Compound, Symmetry, Functional, Result
MnPd14Zn, Amm2, DFT-r2SCAN, Vzz(Mn) 2.10 ×10²¹ V/m²; asymmetry parameter η of the Mn EFG tensor 0.86; Mn NQCC (absolute value) 16.7 MHz; Mn NQR frequency ν_NQR (highest line) 4.52 MHz; Vzz(Zn) -1.62 ×10²¹ V/m²; asymmetry parameter η of the Zn EFG tensor 0.96
cubic HfFe₄Sn, #216, DFT-r2SCAN, Vzz(Hf) 0.00 ×10²¹ V/m²; Vzz(Fe) -9.20 ×10²¹ V/m²; asymmetry parameter η of the Fe EFG tensor 0.00; Vzz(Sn) 0.00 ×10²¹ V/m²
Cs3K2CuSb2, R-3m, r²SCAN+rVV10, Vzz(K) 0.70 ×10²¹ V/m²; asymmetry parameter η of the K EFG tensor 0.00; K NQCC (absolute value) 1.02 MHz; K NQR frequency ν_NQR (highest line) 0.510 MHz; Vzz(Cu) -9.13 ×10²¹ V/m²; asymmetry parameter η of the Cu EFG tensor 0.00
monoclinic In₇GaBi₄, #12, r²SCAN+rVV10, Vzz(Ga) 17.0 ×10²¹ V/m²; asymmetry parameter η of the Ga EFG tensor 0.09; Ga NQCC (absolute value) 70.5 MHz; Ga NQR frequency ν_NQR (highest line) 35.3 MHz